Simulation summary

[r2SCAN+rVV10 with HSE06 band edges] MgGeAs2 (100) on top of ZnGeAs2 (100), lattice match 2 (remark: not checked against measurements): valence-band edge of the film above that of the substrate = -0.41 eV, conduction-band edge of the film above that of the substrate = 0.08 eV
[r2SCAN+rVV10] LaOF (001) on top of ML MoS2 (remark: an idealized interface; this method failed its lab check): inverse interface capacitance (electronic response only) = 8.6 m²/F, ΔEOT (frozen ions) = 3.0 Å
[r2SCAN+rVV10 with HSE06 band edges] film of LaH2 (111) on KTbS2 (0001) (remark: this method failed a lab check: a barrier's change between two metals on one substrate; 4f levels left out): n-type Schottky barrier height = 1.56 eV, p-type Schottky barrier height = 1.58 eV
[r2SCAN+rVV10 with HSE06 band edges] Pb3O4 (100) on top of CaZn2P2 (0001): valence-band edge of the film above that of the substrate = -1.61 eV, conduction-band edge of the film above that of the substrate = -1.36 eV
[r2SCAN+rVV10] Nb3S4 (10-10) on top of Ti5Si4 (001): ideal work of separation = 1.94 J/m^2, minimum interfacial distance = 2.33 Å, work function of the film minus that of the substrate = 0.04 eV
[r2SCAN+rVV10] WSi2 (110) on top of Be2C (111): minimum interfacial distance = 2.11 Å, interface dipole = 1.09 eV
[HSE06+SOC] AlAs0.75P0.25–MgS heterointerface (substrate: Ge(110)): valence-band edge of the first layer above that of the second layer = 2.255 eV, calculated energy gap of the first layer = 1.983 eV, calculated energy gap of the second layer = 4.534 eV
[r2SCAN+rVV10] Si3Ge (110) [diamond structure (100)] on top of MoO3 (100): ideal work of separation = 2.14 J/m^2, minimum interfacial distance = 1.68 Å, interface dipole = -2.08 eV
[r2SCAN+rVV10] I-42d CuInTe2(110) on I-42d CuBSe2(110): ideal work of separation = 0.25 J/m^2, minimum interfacial distance = 3.03 Å, interface dipole = 0.34 eV
[r2SCAN meta-GGA] P in place of Ge at the interface of NiGe(101) on Ge(111), 1.79×10¹⁴ per cm² (remark: an idealized interface; this method failed its lab check): change in n-type Schottky barrier height (doped − undoped) = 0.03 eV
[r2SCAN+rVV10 with HSE06 band edges] MgTi2O5 (001) on top of Ca2Al2O5 (010): valence-band edge of the film above that of the substrate = -0.92 eV, conduction-band edge of the film above that of the substrate = -1.76 eV
[r2SCAN+rVV10] Ca4As2O (001) on top of hexagonal BN (0001): ideal work of separation = 0.34 J/m^2, minimum interfacial distance = 3.09 Å, interface dipole = 0.61 eV
[r2SCAN with HSE06 band edges] Pt3Si/SiGe (100): n-type Schottky barrier height = 0.72 eV, p-type Schottky barrier height = 0.32 eV
[HSE06+SOC] In0.375Ga0.625As0.375Sb0.625–Al0.4375Ga0.5625As0.125Sb0.875 heterointerface (substrate: InAs(001)): conduction-band edge of the second layer above that of the first layer = 0.720 eV, valence-band edge of the first layer above that of the second layer = 0.084 eV, calculated energy gap of the first layer = 0.310 eV, calculated energy gap of the second layer = 1.114 eV
[r2SCAN+rVV10 with HSE06 band edges] film of Tl (0001) on ScCl3 (0001) (remark: this method failed a lab check: a barrier's change between two metals on one substrate): n-type Schottky barrier height = 0.72 eV, p-type Schottky barrier height = 4.43 eV
[r2SCAN+rVV10] CaCN2 (01-12) on top of ZnF2 (110): ideal work of separation = 0.66 J/m^2, minimum interfacial distance = 1.98 Å, interface dipole = -0.81 eV
[r2SCAN+rVV10] F-43m InP(110) on P-4m2 InGaAs2(100) [zincblende (110)], fit 3: work of separation W_sep = 0.92 J/m^2, minimum distance across the interface = 2.35 Å, interface dipole = -0.11 eV
[r2SCAN meta-GGA] Y2In/AlAs (001): interfacial energy = -0.90 J/m^2
[r2SCAN+rVV10 with HSE06 band edges] AgScO2 (0001) on top of zinc-blende BN (110): valence-band edge of the film above that of the substrate = 2.52 eV, conduction-band edge of the film above that of the substrate = 0.25 eV
[r2SCAN meta-GGA] Pt in place of Ni at the interface of NiSi(212) on Si(001), 1.69×10¹⁴ per cm² (remark: an idealized interface; this method failed its lab check): n-type Schottky barrier Φ_Bn = 0.58 eV, Φ_Bp = 0.20 eV
[r2SCAN with HSE06 band edges] largely disordered Mg3Ta on an amorphous HfO2 substrate, interfacial oxygen 2 nm⁻² (remark: a learned potential made the glass; doubtful): p-type Schottky barrier height = 4.539 eV
[r2SCAN meta-GGA] amorphous Sm0.9Ti0.1O1.33N0.15/4H-SiC interface (remark: a learned potential made the glass): volumetric mass density of the gate dielectric = 6.717 g/cm3, insulator ε_∞ = 4.251
[r2SCAN with hybrid band edges] amorphous Ge0.7Si0.3O2/ML WS2 interface (remark: a learned potential made the glass; this method failed its lab check): conduction band offset (CBO, the insulator relative to the semiconductor) = 1.052 eV, valence band offset (VBO, barrier for holes) = 4.305 eV
[r2SCAN+rVV10] NbPd3 (001) on top of cubic CdSe (100) (remark: this method failed a lab check: work of separation): ideal work of separation = 2.31 J/m^2